1. amorphous InGaZnO4, Ga atom (bonded to 4 O at 1.79 to 1.90 Å), defect-free, quenched sample 8: r²SCAN (remark: such values missed their lab check; a learned potential made the glass) ⁷¹Ga QCC (C_Q) 19.1 MHz, electric field gradient asymmetry parameter 0.48